{"formula": "Cl-covered Ge(110)", "case": "neutral Ga atom on Ge's site, 1.36 nm² cell", "xc": "HSE06-D3(BJ)//r²SCAN+rVV10", "remark": "r2SCAN+rVV10 missed its lab check; includes the strain of a crowded layer; its electronic state is in doubt", "segregation energy from the sixth atomic layer to the top atomic layer (negative if favourable) [eV]": 0.01}
{"formula": "clean AlAs(110)", "case": "neutral Ga atom on Al's site, 1.36 nm² cell", "xc": "RPBE//r²SCAN+rVV10", "remark": "r2SCAN+rVV10 missed its lab check", "segregation energy from the sixth atomic layer to the top atomic layer (negative if favourable) [eV]": -0.25, "segregation energy from the sixth atomic layer to the second atomic layer (negative if favourable) [eV]": 0.02, "segregation energy from the sixth atomic layer to the third atomic layer (negative if favourable) [eV]": -0.01, "segregation energy from the sixth atomic layer to the fourth atomic layer (negative if favourable) [eV]": 0.00}
{"formula": "clean InAs(110)", "case": "neutral P atom on As's site, 1.57 nm² cell", "xc": "HSE06-D3(BJ)//r²SCAN+rVV10", "remark": "r2SCAN+rVV10 missed its lab check", "segregation energy from the sixth atomic layer to the top atomic layer (negative if favourable) [eV]": 0.16, "segregation energy from the sixth atomic layer to the second atomic layer (negative if favourable) [eV]": -0.01, "segregation energy from the sixth atomic layer to the third atomic layer (negative if favourable) [eV]": 0.03, "segregation energy from the sixth atomic layer to the fourth atomic layer (negative if favourable) [eV]": 0.00}
{"formula": "clean GaP(110) surface", "case": "neutral As atom on P's site, 1.25 nm² cell", "xc": "r²SCAN+rVV10", "remark": "this method missed its lab check", "segregation energy from the sixth atomic layer to the top atomic layer (negative if favourable) [eV]": -0.27, "segregation energy from the sixth atomic layer to the second atomic layer (negative if favourable) [eV]": -0.01, "segregation energy from the sixth atomic layer to the third atomic layer (negative if favourable) [eV]": -0.04, "segregation energy from the sixth atomic layer to the fourth atomic layer (negative if favourable) [eV]": 0.00}